DFT results

According to r2SCAN+D3(BJ), a two-dimensional crystal of Mo₃S₄SeTe (Cm) (1 layer) (remark: doubtful) has a directional harmonic mean hole mass ⟨1/m_h*⟩⁻¹ of 0.618 m_e.

According to PBE, Y₃TlZnAs₃P (R3m) has a directional harmonic mean hole mass ⟨1/m_h*⟩⁻¹ of 0.796 m_e and a ΔE_mix vs. P4̄3m Y₃TlZnP₄ and P4̄3m Y₃TlZnAs₄ of -0.279 meV/atom.

According to r²SCAN, TiSnSi₂O₈ (P3m1) (remark: doubtful) has a directional harmonic mean hole mass ⟨1/m_h*⟩⁻¹ of 1.712 m_e.

At the PBEsol level, KLiTaNbO₆ (R3) (remark: doubtful) shows a directional harmonic mean hole mass ⟨1/m_h*⟩⁻¹ of 1.870 m_e.